Ti-Rh-Pt-Cu compound TiRhPtCu (Pmmm) | HSE06 | bulk modulus B: 224 GPa
ZnSnCl6 (zinc tin chloride) (P312) | mTASK | CBM effective mass: 0.38 m_0